DFT results

[r2SCAN+rVV10] In4Sb3As in P-43m, dilute Mn solute (remark: it replaces In): heat of solution at saturation = 0.90 eV, change of volume = -11.5 Å³ per solute atom, solute moment = 4.1 μB
[r2SCAN+U] triclinic Sr2Cr3O8 in No. 2, (010) face, top layer O, then O and Sr: computed gap at face = 0.33 eV
[DFT-r2SCAN] La2Pd3AuSn4 in P-4m2, (001) surface, ending in La over Sn: work function = 2.2 eV
[r2SCAN with HSE06 band edges] Mg3MoN4 in Pmn21, interstitial Mg, in equilibrium with the phases into which the crystal would decompose (remark: further charges may be stable): formation energy with Fermi level in mid gap = 1.96 eV